compound & symmetry & theory & volume [Å³ per atom] \\
\hline
ScAgIn2 & Fm-3m & DFT (PBEsol) & 20.5 \\